compound  space group  system  theory  remark  result
carbon–xenon neutral-atom pair in isolation  -  lowest electronic state found, classical scattering by the repulsive part of the potential, by centre-of-mass energy  scalar-relativistic MP2  not checked against measurements  momentum-transfer cross section (at 100 eV) 3.19 Å²; momentum-transfer cross section (at 300 eV) 1.76 Å²; momentum-transfer cross section (at 1000 eV) 0.814 Å²; momentum-transfer cross section (at 3000 eV) 0.349 Å²
selenium occupying one tungsten site in a single layer of 2H-WSe₂ in vacuum with both in-plane lattice constants reduced by 2%  -  -  rev-vdW-DF2  such values missed their lab check  transition level above valence band (+1/0) -0.05 eV; transition level below conduction band (+1/0) 1.59 eV; transition level relative to the vacuum level (+1/0) -5.28 eV; transition level above valence band (0/-1) 1.06 eV; transition level below conduction band (0/-1) 0.48 eV; transition level relative to the vacuum level (0/-1) -4.17 eV
antipolar orthorhombic (Pbca) HfO₂ with Sn on 6.25% of cation sites and uncompensated O vacancies on 3.12% of O sites  -  stress-free, one quasi-random Hf30Sn2O62 cell  DFT (PBEsol)  not checked against measurements  shortest edge of the pseudocubic cell 4.973 Å; middle edge of the pseudocubic cell 5.072 Å; longest edge of the pseudocubic cell 5.225 Å
amorphous InGaZnO₄ cooled from the melt at 3 K/ps  -  O atom (bonded to 2 In, 1 Ga and 1 Zn; 3.17 Å from the defect) at an O vacancy holding one H (charge -1; as H on metal; the missing O was bonded to 3 In; nearest metals In at 1.6 Å, In at 2.1 Å, In at 2.2 Å, Ga at 2.9 Å and Ga at 3.5 Å)  HSE06 on r2SCAN geometries  such values missed their lab check; a learned potential made the glass; metals trap two of the electrons, and in HSE06 such forms are almost never as stable as charge +1; the sign means little, as η is near 1  quadrupole coupling C_Q of ¹⁷O 1.61 MHz
aqueous oxidation of the Si-Si bond of SiH3-SiH3 (a cluster model of silicon) by H2O2 with NH3  -  3 further explicit waters, etchant at 1 mol/L, its parts already together, multistep oxidation  PBE0-D3(BJ)/SMD//B3LYP-D4  this method missed its lab check  Gibbs energy barrier at 25 °C (largest rise from the reactants or any minimum reached first) 76.7 kJ/mol; log10 of the Eyring rate per bond in s⁻¹ (25 °C, 1 mol/L of preassociated etchant) -0.6
Ni on Pd's site in free-standing monolayer PdSe2 (pentagonal)  -  -  r2SCAN+rVV10 + SOC  such values missed their lab check  transition level above valence band (0/-1) 1.92 eV; transition level below conduction band (0/-1) -0.32 eV; transition level relative to the vacuum level (0/-1) -3.68 eV
perovskite SrTiO3 with 1 Y for Ti and 1 F for O in 4 formula units  -  lowest arrangement found, stress-free, space group P1, pseudocubic axes a ≤ b ≤ c  DFT-LDA  not checked against measurements; omits the quantum motion that keeps real SrTiO3 non-polar; includes local shifts around the defects  mean polar displacement of Ti along a 0.008 Å; mean polar displacement of Ti along b 0.012 Å; mean polar displacement of Ti along c 0.098 Å
amorphous Ga-Zn oxide (Ga:Zn = 2:1)  -  metal with the most spin at an O vacancy (charge +1)  DFT (r2SCAN)  not checked against measurements; a learned potential made the glass; this method's Ga and In couplings were 30 to 70% too small in two measured radicals; the isotropic part lacks core polarization; such forms are almost never the stable ones; some sites may ionize in a larger cell  isotropic ⁶⁹Ga hyperfine coupling (mean over 23 sites where that is Ga) 1972 MHz; isotropic ⁶⁹Ga hyperfine coupling (lowest of 23 sites where that is Ga) 958 MHz; isotropic ⁶⁹Ga hyperfine coupling (highest of 23 sites where that is Ga) 3353 MHz; scatter (1σ) of the isotropic ⁶⁹Ga hyperfine coupling (over 23 sites where that is Ga) 765 MHz; isotropic ⁶⁹Ga hyperfine coupling (mean over the 20 sites where it's bonded to 3 O) 2064 MHz; isotropic ⁶⁹Ga hyperfine coupling (mean over the 3 sites where it's bonded to 4 O) 1354 MHz
titanium disilicide  Fddd  freestanding 0.5-nm-thick (111)-oriented thin film, with a the shortest axis and c the longest, 8 atomic layers, both faces Si-terminated and cut 0.28 Å above the next Si layer  DFT (r2SCAN)  partly reconstructed from the ideal cut  density of states at the Fermi level 0.385 states/(eV atom)
CH₃CH₂CH₂* dissociation to CH₃CHCH₂* + H* on Si-terminated RhSi(011), a MnP-type structure indexed with b < a < c  -  -  RPBE//rev-vdW-DF2  not checked against measurements  reaction energy (each species adsorbed separately) 0.66 eV
2×1-reconstructed Si₀.₅Ge₀.₅(100) surface, one Cl per dimer atom  -  etch step (*Ge)GeCl3 → *GeCl + GeCl2(g) (GeCl2 leaving; once the site has reacted with 2 Cl2), at a site where one Ge atom starts bonded to Cl at 2.17, Cl at 2.17, Cl at 2.18, Ge at 2.57 Å, 1.22 nm² cell  RPBE//r2SCAN+rVV10  r2SCAN+rVV10 missed its lab check on desorption; includes the strain of a crowded layer; one random arrangement of the alloy  reaction energy (to the separated products) -1.35 eV; desorption energy of the gaseous product -0.23 eV
Ge(100)-(2×1) with the dangling bond of every dimer atom saturated by one H  -  surface Ge atom (bonded to 3 Ge, and to Mo of the adsorbate; level with the adsorbate-free surface's top heavy atom) beside the adsorbed product of the step Ge-H* + MoO2Cl2 → Ge-MoO2Cl* + HCl, coverage 0.78 per nm²  PBEsol ΔSCF on r2SCAN+rVV10 geometries  its lab check passed, but had no case like this; a 3p hole stands in for the 3d one; the product may have lower forms  core-level Ge 3d5/2 binding energy (from the vacuum level of the adsorbate-free surface, calibrated to one measured line) 33.66 eV; core-level Ge 3d5/2 binding-energy shift (relative to the substrate's own line) -0.04 eV
non-crystalline HfO₂ layer over a non-crystalline InGaZnO₄ underlayer  -  O atom (bonded to 1 H at 0.99 Å and 3 Hf at 2.13 to 2.67 Å; bonded to the added H; 2.6 Å into the amorphous HfO2 from the interface) at interstitial H (charge +1; 1.7 Å into the amorphous HfO2 from the interface) in a stack  r2SCAN ΔSCF on HSE06 geometries  atoms' shifts narrowly missed their lab check; one small model of the interface  core-level O 1s binding-energy shift (relative to the same atom without the defect) 1.64 eV
SiO₂ in non-crystalline form  -  one HCl molecule, at one cell's bottleneck, in a ring of 7 Si and 7 O atoms, centred 2.22 Å from the nearest atom of the undisturbed glass, closest contact H to O 2.04 Å, at the transition state  r2SCAN+rVV10  a learned potential made the glass  harmonic wavenumber of the guest with the glass held still (highest mode) 2970 cm-1; harmonic wavenumber of the guest with the glass held still (2nd highest mode) 610 cm-1; harmonic wavenumber of the guest with the glass held still (3rd highest mode) 340 cm-1; harmonic wavenumber of the guest with the glass held still (4th highest mode) 240 cm-1; harmonic wavenumber of the guest with the glass held still (5th highest mode) 200 cm-1
bare Ru(0001) surface  -  1,3-diisopropylimidazol-2-ylidene adsorbed, 1.01 nm² cell, gas at 10 Pa  transition-state theory on r2SCAN+rVV10  crowded by its periodic images  log10 of the equilibrium fractional coverage by the intact molecule, ignoring reactions (250 °C) 0.0
beryllium- and hafnium-codoped wurtzite GaN, with 12.5% and 12.5% of cation sites occupied, respectively  -  stress-free, one quasi-random Ga36Be6Hf6N48 cell, single domain  DFT (PBEsol)  not checked against measurements  elastic constant C11 305 GPa; elastic constant C12 130 GPa; elastic constant C13 116 GPa; elastic constant C33 274 GPa; elastic constant C44 83 GPa
Ga₂NiSc  Cmcm  r2SCAN structure, axes a < c < b  r2SCAN + SOC  -  mean Fermi velocity 5.43 ×10⁵ m/s
gas-phase DI channel e⁻ + TaCl₂ → 2e⁻ + TaCl⁺ + Cl  -  -  CCSD(T)//ωB97X-D3(BJ)  not checked against measurements; a ground state's spin is unsure  thermochemical threshold energy at 0 K 12.56 eV
GaN  P63mc  P on N's site at the I2 stacking fault on (0001), charge 0  PBEsol on r2SCAN geometries  not checked against measurements  segregation energy (on the site nearest the fault plane, negative if bound) -0.074 eV
monoclinic HfO2  P21/c  vanadium (V, which isn't a vacancy) on Hf's site, in its lowest form at each charge  DFT (r2SCAN)  not checked against measurements  relaxation volume (charge 0) -5.6 Å³
EtI adsorbed on bare θ-TaN(0001), ending in Ta  -  coverage 1.12 per nm², intact  rev-vdW-DF2  the same calculation in r2SCAN+rVV10 missed its lab check; the surface is metastable, as it has a lower form; at best metastable, as a reacted form is lower in r2SCAN+rVV10  adsorption energy (negative if bound) -1.74 eV
second transition state in the aqueous cleavage of the Si-N bond of Si(NH2)3-NHSiH3 (a cluster model of silicon nitride) by H2O2 (keeping its O-O bond)  -  3 further explicit waters, etchant at 1 mol/L, associative path; at this point: H transfer  ωB97M-V/SMD//B3LYP-D4  -  Si-N Wiberg bond order (bond to the leaving group) 0.51; intrinsic atomic orbital charge on the central Si 1.71 e; intrinsic atomic orbital charge on the leaving N -1.03 e
[Ru(NH₂OH)(OH)(H₂O)₄]+ in water  -  octahedral, singlet, ligand bound by 1 amine N, protonated at O on N; ligand, in any protonation state: hydroxylamine  ωB97M-V/SMD//B3LYP-D4 with no outer waters  -  intrinsic atomic orbital charge on Ru 0.86 e; intrinsic atomic orbital charge on the NH2OH ligand 0.11 e; mean intrinsic atomic orbital charge per water ligand 0.15 e; intrinsic atomic orbital charge on the hydroxide ligand -0.59 e; intrinsic atomic orbital charge on the most positive H 0.434 e
amorphous Ga-Zn oxide (Ga:Zn = 1:5)  -  O atom (bonded to 2 Ga and 1 Zn; 2.90 Å from the defect) at an O vacancy holding one H (charge +1; as H on metal; the missing O was bonded to 2 Ga and 1 Zn; nearest metals Ga at 1.7 Å, Zn at 1.8 Å, Ga at 3.0 Å, Zn at 3.5 Å and Zn at 3.5 Å)  DFT (r2SCAN)  not checked against measurements; a learned potential made the glass; includes a lasting rearrangement of the glass; without the cell's charged background, about 0.2 eV higher per unit of positive charge; with the core hole its sign may differ  initial-state O 1s binding-energy shift (relative to its element's mean in the defect-free film) 0.10 eV; initial-state O 1s binding-energy shift (relative to the same atom without the defect) -0.08 eV
Cl-transfer step from adsorbed ZnCl₂ to the Cu(111) surface, ZnCl₂* → ZnCl* + Cl*  -  -  harmonic transition-state theory on optB88-vdW//rev-vdW-DF2  the same calculation in rev-vdW-DF2 missed its lab check on barriers; the saddle is mainly another motion than the bond's breaking  log10 of the forward rate constant in s⁻¹ (200 °C) 12.0; log10 of the forward rate constant in s⁻¹ (300 °C) 12.1; log10 of the forward rate constant in s⁻¹ (400 °C) 12.1; log10 of the backward rate constant in s⁻¹ (300 °C, per site at unit coverages) 9.8; log10 of the reaction probability per collision from the gas (300 °C) 0.0
tungsten carbide  P6̄m2  solute Mo atoms, rich limits set by the pure elements or spontaneous vacancies, ignoring other compounds  RPBE on r2SCAN geometries  not checked against measurements  equilibrium activation energy of diffusion as an interstitial, from its most stable site (W-rich) 12.88 eV; equilibrium activation energy of diffusion as an interstitial, from its most stable site (C-rich) 13.29 eV
Ni(CO)_ads → Ni_ads + CO_ads on nickel (111)  -  -  RPBE//rev-vdW-DF2  this method puts whole depositions too far uphill  reaction energy (each species adsorbed separately) -0.14 eV
O vacancy in the vicinity of the a-InGaZn₄O₇/a-HfO₂ interface  -  2.7 Å into the amorphous InGaZn4O7 from interface 1, total charge 0, reaction: the O vacancy + H2 → 2 H on its cations  hybrid DFT (HSE06)  one path at one site in one model; may include a change elsewhere in the stack; not checked against measurements  reverse barrier 1.38 eV
Rh₂Si  Pnma  (101) top surface, current in that plane and perpendicular to [010], single crystal with fully diffuse surfaces  r2SCAN + a Boltzmann size-effect model  not checked against measurements; its bulk resistivity comes from a calculation that missed its lab check  square-wire resistivity at 295 K (5 nm wide) 72.9 μΩ cm; square-wire resistivity at 295 K (10 nm wide) 60.4 μΩ cm; square-wire resistivity at 295 K (20 nm wide) 54.3 μΩ cm
amorphous indium gallium zinc oxide with an atomic ratio of In:Ga:Zn = 1:2:1  -  O atom (bonded to 3 Ga; 2.90 Å from the defect) at an O vacancy (charge +2; the missing O was bonded to 2 Ga and 1 Zn; nearest metals Zn at 2.1 Å, Ga at 2.7 Å, Ga at 2.9 Å, Ga at 3.3 Å and Ga at 3.3 Å)  DFT (r2SCAN)  such values missed their lab check; a learned potential made the glass; includes a lasting rearrangement of the glass  quadrupole coupling C_Q of ¹⁷O 4.50 MHz; field-gradient asymmetry η 0.71
amorphous indium gallium zinc oxide with an atomic ratio of In:Ga:Zn = 2:2:1  -  H atom (of a hydroxyl; nearest O at 0.993 and 1.78 Å; its O has In at 2.24 Å (which has 5 O), In at 2.25 Å (6 O), In at 2.37 Å (6 O)) at interstitial H (charge -1; as a hydroxyl; nearest metals In at 2.6 Å, In at 2.8 Å, In at 2.9 Å, Ga at 3.0 Å and In at 3.1 Å)  HSE06 on r2SCAN geometries  such values missed their lab check, which had only other elements; a learned potential made the glass; the structure isn't a minimum in HSE06; metals trap two of the electrons, and in HSE06 such forms are almost never as stable as charge +1; includes a lasting rearrangement of the glass  quadrupole coupling C_Q of ²H 0.214 MHz; field-gradient asymmetry η 0.07
hydroxylated bixbyite In₂O₃(111), with 3.4 bridging OH per nm², after replacing 2.3 OH per nm² by Br  -  1.78 nm² cell  HSE06//r2SCAN+rVV10  -  shift of the vacuum level from the unmodified surface (against the potential deep in the slab) 1.31 eV